Compound, Symmetry, Functional, Result
LaIrPdSn2, P4/nmm, r²SCAN, enthalpy of formation -0.76 eV atom⁻¹
Hf6Zr2N, Fm-3m, r²SCAN, C11 157 GPa; C12 94.8 GPa; C44 78.3 GPa
C₁₄H₉LaN₂O₁₀, P1̄, r2SCAN+rVV10, average QTAIM charge of N -1.31 e; average QTAIM charge of H 0.42 e; average QTAIM charge of La 2.32 e; average QTAIM charge of C 0.65 e; average QTAIM charge of O -1.26 e
Ga₈PtMg₂, P4/mmm, r²SCAN, distance between the nearest platinum and gallium atoms 2.57 Å; first-neighbor distance r(Ga–Ga) 2.81 Å; distance between the nearest magnesium and gallium atoms 2.89 Å